Formula, Space group, System, Theory, Remark, Result
hydroxylated monoclinic HfO₂ (001) facet with 7.6 μ-OH groups per nm², -, "surface Hf atom (bonded to 6 O, and to P of the adsorbate; 1.1 Å below the adsorbate-free surface's top heavy atom) beside intact adsorbed PH3, coverage 0.95 per nm²", r²SCAN+rVV10, -, minimum Hf–O bond length 1.98 Å; longest Hf–O bond length 2.23 Å; Hf–P bond length to the adsorbate 2.96 Å
LiF surface with (100) orientation, -, "reaction Li(OH)* → Li vacancy + Li(OH)(g) at a top Li atom (originally bonded to 5 F), 1.18 nm² cell", HSE06-D3(BJ)//r²SCAN+rVV10, not checked against measurements, E_des of the etch product 4.06 eV
N₂O* decomposition to N₂* and O* on the (0001) face of ruthenium carrying 2.5 acetylacetonate groups per square nanometer, -, "1.59 nm² cell, acac: acetylacetonate", RPBE//rev-vdW-DF2, -, "barrier height from the adsorbed reactant to the transition state 0.12 eV; transition-state energy relative to the separately adsorbed products 3.05 eV; transition-state level on the energy profile, with the gas-phase reactant as zero -0.02 eV"
O out-diffusion at Al-terminated Al₃Ti(110), -, "the most weakly bound atom of an adsorbed layer of 10.0 O atoms/nm² (7 per cell), with the others left on the surface, from its most stable site up to 2.15 Å deep to that on the surface", rev-vdW-DF2, "not checked against measurements; the layer reconstructs the surface, and other reconstructions may be lower; metastable, as a structure with another adatom moved lies lower; the highest saddle may be that of a move along the surface; rough, as the saddle is mainly a motion of other atoms", change in the energy barrier on including zero-point energy -0.01 eV; attempt frequency at 300 °C 5e+12 s⁻¹
alpha-Al₂O₃, -, "complex formed by a Ca atom occupying an Al lattice site and a Ge atom occupying an Al lattice site, in its lowest form at each charge", DFT (r2SCAN), the supercell may bias an open shell's anisotropy; not checked against measurements, "∂E^f/∂ε_biax, (001) plane, tensile ε > 0, q = +2, E_F = VBM -231 meV/%; rate of change of the formation energy with uniaxial-stress tensile strain along [100], q = +2, Fermi energy at the valence band edge, lowest value over orientations -99 meV/%; max. dE_f/dε over orientations (uniaxial stress ∥ [100], tensile ε > 0, q = +2, E_F = E_VBM) -55 meV/%"
monoclinic ZrO₂, "P2₁/c, monoclinic", "Ru atom occupying a Zr lattice site, charge -3, spin 1/2, about C1 symmetry", PBEsol on HSE06 geometries, this charge is never the stable one, total oxygen spin population 0.17 electrons; total ruthenium spin population 0.86 electrons; total zirconium spin population -0.03 electrons
polar orthorhombic (Pca21) Hf0.25Zr0.75O2 with Ga on 6.25% of the cation sites and compensating vacancies on 1.56% of the O sites, -, "stress-free, one quasi-random Zr23Hf7Ga2O63 cell, single domain, axis 1 the long one and 3 along the polarization as counted from fluorite", hybrid DFT (HSE06), not checked against measurements, "piezoelectric strain constant d33 -0.8 pm/V; piezoelectric strain constant d31 -4.8 pm/V; piezoelectric strain constant d32 -2.7 pm/V; piezoelectric strain constant d15 -5.6 pm/V; piezoelectric strain constant d24 11.4 pm/V; effective thin-film piezoelectric constant d33,f, clamped in plane, along c -2.82 pm/V"
fragmentation of surface-bound SiH₃CH₃ into CH₃ and SiH₃ adsorbates on Si-terminated TaSi₂(10-12) after preadsorption of 6.5 × 10¹⁴ I atoms/cm², -, 1.53 nm² cell, harmonic transition-state theory on RPBE//rev-vdW-DF2, "the surface itself rearranges; the layer rearranges into a higher form than its reference, and a lower one may exist; an adsorbed state may be short-lived; the barrier may be far too high, as the path may not begin at the reactant's lowest pose; the search may have missed a lower arrangement of the layer; only an estimate, as no saddle converged", "log10 of the reverse rate constant in s⁻¹ at 300 °C, per site at unit coverages 8.7"